Simulation summary

Formula & Symmetry & System & Theory & Remark & Result \\
\hline
an adlayer of C2H4 on Rh(211) & - & 1.07 nm² cell & rev-vdW-DF2 & - & average chemisorption or physisorption energy per adsorbate at 6.6 per nm², negative if bound -1.06 eV \\
gaseous WO2(NH2)⁻ & - & singlet, anion of: amidodioxotungsten & ωB97X-D3(BJ) & - & distance between the central W atom and a coordinating O atom 1.738 angstrom; W–N distance 1.982 angstrom; ∠N–W–O 121 degrees; O–W–O angle 118 degrees \\
unimolecular decomposition of the free RhCl(PF₃)₂ cation to Cl + Rh(PF₃)₂⁺ & - & - & ωB97M-V//ωB97X-D3(BJ) & not checked against measurements & E$_{diss}$ at 0 K 2.27 eV \\
tetragonal KNbO$_{3}$(001) film (space group P4mm) between two short-circuited NbO$_{2}$-terminated SrNbO$_{3}$(001) electrodes & - & 17 cation planes thick, ending in KO, cubic perovskite SrNbO3 strained to fit the film, abrupt single-domain model, polarity named as it started & r²SCAN+rVV10 & the same calculation in HSE06 missed its lab check; the film lost most of its polarization as it relaxed; sensitive to the k-mesh; carriers spilled into the film in r2SCAN+rVV10, so barriers and fields reflect a pinned band edge, not the interface; rough, as the potential in the film isn't linear & electron barrier height for polarization directed away from the interface -0.46 eV; electron Schottky barrier height with polarization pointing toward the interface -0.45 eV; hole SBH at the interface on the tail side of the polarization vector 2.40 eV; E$_{F}$ − E$_{V}$ at the interface that the polarisation points towards 2.39 eV \\
AlN(0001) with 75% of the surface Al atoms bearing NH$_{2}$ and 25% bearing NH$_{3}$ & - & reaction N-H* + SiMe3(NMe2) → N-SiMe3* + HNMe2 (SiMe3(NMe2) = (dimethylamino)trimethylsilane), 1.00 nm² surface unit cell & HSE06-D3(BJ)//r²SCAN+rVV10 & not checked against measurements; the polar slab has an unscreened field & ΔE$_{r}$ for forming the adsorbed products from the non-interacting reactants 0.15 eV; E(separated products) − E(separated reactants) 0.60 eV; reaction energy for desorption of the gaseous product 0.45 eV \\
CHNH* on Ir(111) & - & - & rev-vdW-DF2 & - & shortest adsorbate-to-substrate C–Ir bond distance 1.99 angstrom; shortest adsorbate-to-substrate N–Ir bond distance 2.05 angstrom; adsorbate C–H bond length 1.10 angstrom; adsorbate C–N bond length 1.30 angstrom; adsorbate N–H bond length 1.02 angstrom \\
gas-phase dissociative ionization e⁻ + InMe(NH3) → In(NH3) + CH3⁺ + 2 e⁻ & - & - & PBE0-D3(BJ)//ωB97X-D3(BJ) & not checked against measurements & reaction threshold energy from thermochemistry at 0 K 12.17 eV \\
reaction SiHBrI$_{2}$(g) + e⁻ → SiBrI$_{2}$(g) + H⁻(g) & - & - & B2GP-PLYP-D3(BJ)//ωB97X-D3(BJ) & not checked against measurements & reaction threshold energy from thermochemistry at 0 K 2.96 eV \\
the transition state in the aqueous cleavage of the Ti-O bond of Ti(OH)3-OSi(OH)3 (a cluster model of a silicate of Ti) by acid hydrolysis with H3O⁺ & - & 3 further explicit waters, etchant at 1 mol/L, hydrolysis; at this point: Ti-O breaks & ωB97M-V/SMD//B3LYP-D4 & - & Wiberg bond order (WBO) of the titanium–oxygen bond to the leaving group 0.04; IAO charge on the central Ti atom 1.53 e; leaving O atom charge (IAO) -0.92 e \\
wurtzite ZnO & P6$_{3}$mc & $\mathrm{P_{Zn}}$ defect, at the chemical-potential limit giving the lowest formation energy, Δμ(P) = -0.73 eV, Δμ(Zn) = 0 eV (elemental references) & r²SCAN with HSE06 band edges & an unsure finite-size correction; not checked against measurements & E$_{form}$ at the VBM (q = +3) -5.29 eV; E$_{form}$ (E$_{F}$ at midgap) -1.48 eV \\
amorphous Ga$_{2}$O$_{3}$ & - & O atom (neighbours Ga at 1.83 Å (which has 3 O), Ga at 1.88 Å (5 O), Ga at 1.98 Å (5 O); 2.91 Å from the defect) at an O vacancy (charge +1; the missing O was bonded to 3 Ga; nearest metals Ga at 1.9 Å, Ga at 2.3 Å, Ga at 2.5 Å, Ga at 2.7 Å and Ga at 2.9 Å) & r2SCAN meta-GGA & not checked against measurements; a learned potential made the glass; the structure isn't a minimum in HSE06; this form is never the stable one in HSE06 & Fermi contact coupling A$_{iso}$ of ¹⁷O -40.1 MHz; ¹⁷O hyperfine coupling A$_{xx}$ (smallest-magnitude principal value) -27.0 MHz; intermediate-magnitude principal component of the oxygen-17 hyperfine interaction -27.4 MHz; largest-magnitude principal value of the ¹⁷O hyperfine tensor -65.7 MHz \\
orthorhombic HfAl & Cmcm & 0.2 at.% Al-rich & PBEsol + dilute-defect thermodynamics & the same calculation in r2SCAN missed its lab check on diffusion in compounds; a lower path may exist & Q$_{eff}$ ∥ c (300 °C, Al antisite-vacancy pair, formation + migration) 3.79 eV; total effective activation energy along c for diffusion by vacancy pairs (divacancies) at 300 °C, formation plus migration 5.37 eV \\
layered hexagonal phase of Al$_{0.83}$Sc$_{0.17}$N with a gallium cation fraction of 16.7%, constrained to stay flat & - & stress-free, Al$_{32}$Sc$_{8}$Ga$_{8}$N$_{48}$ SQS supercell, one configuration & r²SCAN+rVV10 & - & volume per cation site 21.01 Å³; ratio of lattice constants c/a 1.274 \\
splitting of cyclo[CH$_{2}$CHCHCHCHCHCHCH] into cyclo[CCH$_{2}$CHCHCHCHCHCH] and atomic hydrogen on silicon-terminated PtSi(011) (all species adsorbed, axes b < a < c) & - & - & harmonic transition-state theory on r²SCAN+rVV10//rev-vdW-DF2 & the same calculation in rev-vdW-DF2 missed its lab check on barriers & log10 of the forward rate constant in s⁻¹ at 200 °C 2.9; log10 of the forward rate constant in s⁻¹ at 300 °C 4.8; log10 of the forward rate constant in s⁻¹ at 400 °C 6.2; log₁₀(k_−1/s⁻¹), reverse step, per site with θ = 1 for each reacting adsorbate, T = 300 °C -0.2 \\
alpha-quartz SiO$_{2}$ & - & $\mathrm{Fe_{Si}}$ defect, charge +1, spin 3/2, about C2 symmetry, nucleus: Si with 4 O at 1.60 to 1.69 Å, 3.13 Å from the atom with the most spin, mean of 2 alike & HSE06 hybrid DFT & - & Voronoi spin population of the atom 0.008 electrons; net s-electron spin within the atom's projector augmented-wave sphere 0.002 electrons; net p-electron spin within the atom's projector augmented-wave sphere 0.004 electrons; d-orbital spin population in the atom's PAW sphere 0.002 electrons \\
polar orthorhombic (Pca2_1) HfO$_{2}$, Gd on 6.25% of cation sites, Ce on 3.12% of cation sites, compensating O vacancies on 1.56% of O sites & - & stress-free, Hf$_{29}$Gd$_{2}$CeO$_{63}$ SQS supercell, one configuration & HSE06 hybrid DFT & not checked against measurements; 4f levels left out & calculated band gap (counting any defect levels) 3.75 eV \\